Simulation summary

crystal	system	functional	remark	mean Born effective charge of Ta along a [e]	mean Born effective charge of Ta along b [e]	mean Born effective charge of Ta along c [e]	mean Born effective charge of O along a [e]	mean Born effective charge of O along b [e]	mean Born effective charge of O along c [e]
rutile TiO2 codoped with 1 Nd_Ti and 1 Ta_Ti per 16 f.u.	energetically most favorable arrangement found, stress-free monoclinic cell (Cm), referred to ideal rutile axes with a ≤ b	PBEsol on r²SCAN+rVV10 geometries	not checked against measurements; the rutile cell is partly reconstructed; the rutile cell can't hold a distortion that may lower it	7.38	7.38	8.53	-3.02	-3.02	-3.55